DFT results

L12 InPt$_{3}$ (space group Pm$\bar{3}$m), +0.8% isotropic strain within the (111) plane by HSE06 -> lowest ω$_{opt}$(Γ) (< 0 if imaginary) 100.7 cm-1
CdPbSe2 (space group C2/m) by r2SCAN -> electron effective mass 0.26 m₀
WPb$_{2}$O$_{5}$ (space group C2/c) by BLYP (remark: doubtful: it includes the strain energy of another functional's geometry) -> formation enthalpy -1.81 eV per atom
CoCaLiH$_{6}$ (space group F$\bar{4}$3m) by LAK -> cell volume per atom 8.8 Å^3/atom
Sc2WB6 (space group P6/mmm) by PET-OMAD-S (machine-learned potential) -> polycrystalline shear modulus in the Voigt-Reuss-Hill approximation 210.7 GPa, Young's modulus E in the Hill approximation 480.3 GPa, elastic constant C$_{11}$ 556.7 GPa, elastic constant C$_{12}$ 31.91 GPa, elastic constant C$_{13}$ 125.0 GPa, elastic constant C$_{33}$ 342.3 GPa
Ga$_{2}$Lu$_{2}$SiGe$_{3}$O$_{14}$ (space group C2/m) by SevenNet-0 (machine-learned potential) -> bulk elastic modulus 213 GPa
CrAg$_{2}$O$_{2}$ (space group P$\bar{3}$m1) by r2SCAN+rVV10 -> formation enthalpy -1.36 eV per atom
tetragonal TiPbO$_{3}$ by HSE06 -> calculated direct band gap 3.986 eV